With r2SCAN, we obtain for N on O's site at the threading screw (c-type) dislocation in ZnO (P63mc) (Burgers vector [0001], line along [0001], lowest core structure found, one defect per 10.4 Å of line) a distance from N to its nearest atom (at the core, charge +2) of 1.37 Å, a Löwdin charge of N (at the core, charge +2) of -0.64 e, a Hirshfeld moment of N (at the core, charge +2) of 0.62 μB, a distance of its best site from the core's centre (charge +2) of 0.4 Å and an excess Voronoi volume of its best site in the clean core (charge +2) of -3.3 %.
Calculations on gaseous TaEtCl⁺ (triplet, rearranged, cation of: chloro(ethyl)tantalum) with ωB97X-D3(BJ) yield a zero-point energy of 1.752 eV.
With optB88-vdW//rev-vdW-DF2, we obtain for Rh(EtCp)(chd) adsorbed on Rh(111) (chd: 1,3-cyclohexadiene) (remark: the same calculation in rev-vdW-DF2 missed its lab check) an adsorption energy (negative if bound) of -1.52 eV and a formation energy (against Rh(s), CH4(g) and H2(g)) of 12.20 eV.
With HSE06, we obtain for tetragonal P42/nmc HfO$_2$ with Y substituting 6.25% of the cation sites and F substituting 3.12% of the anion sites (zero external stress, random alloy modelled by one Hf$_{30}$Y$_2$O$_{62}$F$_2$ SQS) (remark: not checked against measurements; the tetragonal cell is distorted, and is tetragonal only on average) a shortest edge of the pseudocubic cell of 5.099 Å, a middle edge of the pseudocubic cell of 5.100 Å and a longest edge of the pseudocubic cell of 5.201 Å.
Calculations on SiHF on the Ni/Si-terminated (111) surface of NiSi with RPBE//rev-vdW-DF2 (remark: the same calculation in rev-vdW-DF2 missed its lab check) yield a formation energy (against HF(g), SiH4(g) and H2(g)) of -1.46 eV.
With RPBE//r2SCAN+rVV10, we obtain for the ligand transfer F* + Si(CH3)4 → CH3* + SiF(CH3)3, which hands CH3 to a top Sc atom (originally bonded to 5 F) on fivefold site on the (100) surface of ScF$_3$ (surface area of 1.62 nm² per cell) (remark: r2SCAN+rVV10 missed its lab check on barriers; the product has a lower form) an overall barrier (largest rise from any state to a later one, desorption included) of 2.38 eV.
Calculations on N$_2$H$_4$* → 2 NH$_2$* on Cu(111) with harmonic transition-state theory on optB88-vdW//rev-vdW-DF2 (remark: the same calculation in rev-vdW-DF2 missed its lab check on barriers) yield a log10 of the forward rate constant in s⁻¹ (200 °C) of 6.0, a log10 of the forward rate constant in s⁻¹ (300 °C) of 7.2, a log10 of the forward rate constant in s⁻¹ (400 °C) of 8.1, a log10 of the backward rate constant in s⁻¹ (300 °C, per site at unit coverages) of -0.8 and a log10 of the reaction probability per collision from the gas (300 °C) of -1.8.
Calculations on defect complex of an oxygen vacancy and an added sulfur atom near the a-HfO$_2$/a-In$_2$O$_3$ heterointerface (0.6 angstroms inside the In$_2$O$_3$ (amorphous) from interface 1) with HSE06 (remark: one site in one model; a lower structure may be missing; the passivant doesn't stay bonded at the defect; not checked against measurements) yield a passivation reaction energy (negative if exothermic) exchanging atoms with orthorhombic S8 (Fermi level at mid-gap of amorphous In2O3) of -0.92 eV and a passivation reaction energy (negative if exothermic) from H2S, releasing H2 (Fermi level at mid-gap of amorphous In2O3) of -0.49 eV.
Calculations on an isolated system of one neutral tantalum atom and one neutral bismuth atom (lowest electronic state found, relative to the separated-atom limit) with scalar-relativistic LDA (remark: not checked against measurements) yield an interaction energy (1 Å apart) of 347.8 eV and an interaction energy (1.1 Å apart) of 223.6 eV.
Calculations on the reaction Si-H* + AlMe2Cl → Si-AlMeCl* + CH4 (ligand exchange on a hydrogen-ended surface) on hydrogen-passivated Si(100)-2×1 surface with one H bonded to each dimer Si atom (in-plane supercell area of 1.18 nm²) with r2SCAN+rVV10 (remark: not checked against measurements) yield an activation barrier (from the adsorbed state) of 1.09 eV, a transition-state energy (relative to the separated reactants) of 0.51 eV, a reverse barrier (from the adsorbed products) of 1.34 eV and an overall barrier (largest rise from any state to a later one, desorption included) of 1.09 eV.
Calculations on the transition state of the gas-phase reaction SiCl(CH3)3 + Si(NH2)3 → Si(CH3)3 + SiCl(NH2)3 (doublet path; second reactant: a molecular model of a K centre, which is a threefold Si with an unpaired electron; surface modeled: silicon nitride) with ωB97X-D3(BJ) yield a Si-Cl distance (breaking bond) of 2.53 Å, a Si-Cl Mayer bond order (breaking bond) of 0.48, a Si-Cl distance (forming bond) of 2.51 Å and a Si-Cl Mayer bond order (forming bond) of 0.44.
Calculations on a C atom (bonded to H, 2 C and Pt, and to Ir of the surface) of intact adsorbed Pt(MeCp)Me3 on bare Ir(111) (coverage 0.98 per nm²) with RPBE ΔSCF on r2SCAN+rVV10 geometries (remark: not checked against measurements) yield a core-level C 1s binding-energy shift (relative to C bonded to H, 2 C and Pt in gaseous Pt(MeCp)Me3, 1.41, 1.43 and 2.33 Å from its heavy neighbours, after adding the adsorbate-free surface's work function) of -0.51 eV.
Calculations on o-ZrO$_2$ (Pca2₁, polar) (single-domain (011) epitaxial film at 0% in-plane biaxial strain, 1 ∥ long axis, 3 ∥ polarization defined relative to the fluorite phase) with r2SCAN+rVV10 (remark: not checked against measurements) yield a piezoelectric constant d33,f of a clamped film (along its normal) of -2.15 pm/V.
Calculations on an interstitial Na atom in molybdenite (MoS$_2$) (No. 194) with DD-RSH-CAM (remark: a lower state may be missing; this method missed its lab check) yield a highest stable charge of 1 e and a lowest stable charge of 0.00 e.
Calculations on an F atom (in ClF2; bonded to Cl) of reacted ClF3 (split into ClF2 (on In and O) and F (on Zn)) on clean amorphous InGaZnO$_4$ (adsorbate coverage of 0.86 per nm²) with HSE06 ΔSCF on r2SCAN+rVV10 geometries (remark: not checked against measurements; one small patch, and a learned potential made the glass; other products may be lower; less sure, as electrons probably drifted into a level that the hole pulls down) yield a core-level F 1s binding-energy shift (relative to F bonded to Cl in gaseous ClF3, the mean over its unlike such atoms) of -0.79 eV.
Calculations on a single interstitial Al atom in a-LaAlO$_3$ (defect charge +1, ensemble average over cells) with PBEsol on r2SCAN geometries (remark: not checked against measurements; a learned potential made the glass; a saddle is unconfirmed) yield a barrier to migrate 10 Å from its lowest site of 2.98 eV.
With detailed balance with unit sticking on r2SCAN+rVV10//rev-vdW-DF2, we obtain for AlH(CH$_3$)$_2$ adsorbed on the Al-terminated Al$_3$Ti(110) surface (remark: the same calculation in rev-vdW-DF2 missed its lab check on binding energies; some starts fell apart, so it may be short-lived) a log10 of the desorption rate constant in s⁻¹ (200 °C) of 0.5, a log10 of the desorption rate constant in s⁻¹ (300 °C) of 3.4 and a log10 of the desorption rate constant in s⁻¹ (400 °C) of 5.5.
Calculations on the gas-phase oxidative addition Ir(EtCp)(CO) + H2 → IrH2(EtCp)(CO) with r2SCAN-D4//ωB97X-D3(BJ) (remark: the same calculation in ωB97M-V missed its lab check on activation energies; strong spin-orbit coupling is left out) yield an activation enthalpy at 298 K (from separated reactants, triplet path) of 39.9 kJ/mol.
Calculations on an H atom (of a hydroxyl; nearest O at 0.975 and 1.88 Å; its O has Zn at 2.12 Å (which has 4 O), In at 2.22 Å (6 O), In at 2.38 Å (4 O)) at interstitial H (charge -1; as a hydroxyl; nearest metals Zn at 2.7 Å, Ga at 2.7 Å, Zn at 2.7 Å, In at 2.8 Å and In at 3.0 Å) in amorphous mixed oxide of indium, gallium and zinc in the atomic proportions 4:2:3 with LAK on r2SCAN geometries (remark: such values missed their lab check, which had only other elements; a learned potential made the glass; metals trap two of the electrons, and in HSE06 such forms are almost never as stable as charge +1; includes a lasting rearrangement of the glass) yield a quadrupole coupling C_Q of ²H of 0.261 MHz and a field-gradient asymmetry η of 0.04.
Calculations on ZrO$_2$:Al,Y (P21/c monoclinic), Al on 6.25% and Y on 6.25% of cation sites, compensating vacancies on 3.12% of O sites (zero external stress, random alloy modelled by one Zr$_{28}$Al$_2$Y$_2$O$_{62}$ SQS) with PBEsol (remark: not checked against measurements) yield a mean optical permittivity of 5.06.
Calculations on substitutional B on the Si site complexed with substitutional C on the Si site in beta-Si$_3$N$_4$ (charge 0, C1 symmetry, atom: the defect's B, with 4 N as neighbours) with r2SCAN yield an on-site force constant (stiffest axis, with all other atoms held) of 26.0 eV/Å², an on-site force constant (middle axis, with all other atoms held) of 21.5 eV/Å² and an on-site force constant (softest axis, with all other atoms held) of 11.9 eV/Å².
With r2SCAN+rVV10, we obtain for the reaction [C8H17S]* + Mo(CO)6 → [C8H17S]Mo(CO)5* + CO at a full inhibitor layer of 1-octanethiol (bound by OctSH → C8H17S* + ½ H2; 5.9 per nm²) on clean Mo(110) (A = 1.54 nm² per cell) (remark: not checked against measurements; a higher saddle may lie on the way; from a constrained structure, not a true saddle; the top may be a constrained point on the way into the layer) a transition-state energy (relative to the separated reactants) of 2.87 eV.
Calculations on ZnO (space group P63mc) doped with 2.6×10²¹ cm⁻³ Mg (6.25% of the Zn sublattice) (periodic neutral impurities, r2SCAN lattice of the undoped host, spin-orbit coupling neglected) with HSE06 on r2SCAN geometries (remark: not checked against measurements) yield a band velocity relative to the undoped band's (corrected for the array's band folding, conduction band, at the level that one electron per dopant would reach) of 1, a spectral weight kept by the unfolded band (conduction band, at the level that one electron per dopant would reach) of 99 %, a share of the band on Mg (conduction band, at the level that one electron per dopant would reach) of 0.8 % and a share of the band on the replaced atom before doping (conduction band, at the level that one electron per dopant would reach) of 2.7 %.
Calculations on the gas-phase dissociative ionization e⁻ + GeH3(OtBu) → GeH3 + OtBu⁺ (rearranged) + 2 e⁻ with PBE0-D3(BJ)//ωB97X-D3(BJ) (remark: not checked against measurements) yield a thermochemical threshold energy at 0 K of 9.45 eV.
Calculations on H$_3$PO$_4$-mediated In–O bond scission in the In$_2$O$_3$ model cluster In(OH)$_2$(H$_2$O)-OIn(OH)$_2$(H$_2$O) in water (3 additional explicit H₂O, etchant at 1 mol L⁻¹, path starting with binding of the new group at the metal center) with PBE0-D3(BJ)/SMD//B3LYP-D4 (remark: this method missed its lab check; in ωB97M-V/SMD it lies below a neighboring minimum, so is no barrier from that side; includes the metal's uptake of water; the metal may hold too few waters; forms with a further bridge, which can be much lower, were left out) yield a Gibbs energy of the second transition state relative to the separated reactants (H transfer, 25 °C) of -75.7 kJ/mol.
Calculations on gaseous InCl2(thf) (name: dichloro(tetrahydrofuran)indium) with ωB97M-V//ωB97X-D3(BJ) (remark: not checked against measurements) yield an adiabatic electron affinity of 2.82 eV.
With HSE06, we obtain for a single vacancy in cubic diamond (C) (charge +1, spin 1/2, about C2v symmetry, nucleus: C with 4 C at 1.54 to 1.56 Å, 2.42 Å from the atom with the most spin, mean of 4 alike) a principal ¹³C hyperfine value (smallest in size) of 20.7 MHz, a principal ¹³C hyperfine value (middle in size) of 21.1 MHz, a principal ¹³C hyperfine value (largest in size) of 32.2 MHz and a core-polarization part of the isotropic ¹³C hyperfine coupling of -3.58 MHz.
Calculations on the gas-phase reaction ScCl3 + H2O → ScCl2(OH) + HCl with r2SCAN-D4//PBE0-D3(BJ) (remark: not checked against measurements) yield a reaction enthalpy at 298 K of 27.6 kJ/mol.
Calculations on a heterobilayer with PtSe$_2$ on top of polar CuInP$_2$Se$_6$ (polar layer strained into a √3×√3 on 1×1 coincidence cell at 30° rotation, its side without copper facing PtSe$_2$ and its dipole pointing the opposite way) with HSE06-D3(BJ) on r2SCAN+rVV10 geometries (remark: not checked against measurements) yield an electrostatic potential step (vacuum above minus below) of -0.517 V.
With r2SCAN, we obtain for an O atom (bonded to 1 In and 2 Zn; to 2 In and 2 Zn without the defect; 3.41 Å from the defect) at interstitial H (charge -1; as H on metal; nearest metals Zn at 1.6 Å, Zn at 1.7 Å, In at 2.7 Å, In at 3.4 Å and Ga at 3.6 Å) in amorphous In-Ga-Zn oxide (In:Ga:Zn = 5:1:6) (remark: not checked against measurements; a learned potential made the glass; usually not the lowest form at this charge; includes a lasting rearrangement of the glass; without the cell's charged background, about 0.2 eV higher per unit of positive charge; with the core hole its sign may differ) an initial-state O 1s binding-energy shift (relative to its element's mean in the defect-free film) of -0.49 eV and an initial-state O 1s binding-energy shift (relative to the same atom without the defect) of -0.35 eV.
Calculations on the reaction HfCp(NMe2)3 → Hf(C5H5)(NMe2)2* + NMe2* (HfCp(NMe2)3 = (cyclopentadienyl)tris(dimethylamido)hafnium) at a full inhibitor layer of 1-hexyne (bound by BuCCH → C6H9* + ½ H2; 5.4 per nm²), less one molecule per cell, on clean W(110) (A = 1.48 nm² per cell) with r2SCAN+rVV10 (remark: not checked against measurements; from a constrained structure, not a true saddle) yield a transition-state energy (relative to the separated reactants) of 5.32 eV, an activation barrier (from the adsorbed state) of 5.99 eV and a shift of the transition-state energy by the inhibitor (inhibited less uninhibited surface, each at its best site) of 8.29 eV.
With r2SCAN, we obtain for an In atom (neighbours O at 2.05, 2.05, 2.08 and 2.08 Å; nearest metal In at 3.38 Å; 2.23 Å from the defect) at an O vacancy (charge +2; the missing O was bonded to 3 In and 1 Ga; nearest metals In at 2.2 Å, Ga at 2.3 Å, In at 2.3 Å, In at 2.8 Å and Ga at 3.1 Å) in amorphous In-Ga oxide (In:Ga = 3:1) (remark: such values missed their lab check, which had only other elements; a learned potential made the glass) a quadrupole coupling C_Q of ¹¹⁵In of 400 MHz and a field-gradient asymmetry η of 0.21.